Simulation summary

With r2SCAN ΔSCF, we obtain for an O atom (neighbours Zn at 1.91 Å (which has 4 O), In at 2.05 Å (5 O), In at 2.07 Å (6 O), Zn at 2.44 Å (4 O); 2.58 Å from the defect) at an O vacancy holding two H (charge 0; as two H on metals; the missing O was bonded to 2 In, 1 Ga and 1 Zn; nearest metals Ga at 2.1 Å, In at 2.2 Å, Zn at 2.3 Å, In at 2.5 Å and Zn at 3.2 Å) in am-InGaZnO4 (remark: not checked against measurements; a learned potential made the glass) an O 1s core-level binding energy shift relative to the O average in the defect-free film of -0.77 eV.